Simulation summary

Q: What does DFT (r2SCAN) give for RbGaH2AsO4F3 (C2/c)?
A: The avg. Bader charge (Rb) is 0.92 e, the avg. Bader charge (Ga) is 2.16 e, the avg. Bader charge (H) is 0.67 e, the avg. Bader charge (As) is 2.87 e, the avg. Bader charge (O) is -1.23 e and the avg. Bader charge (F) is -0.79 e.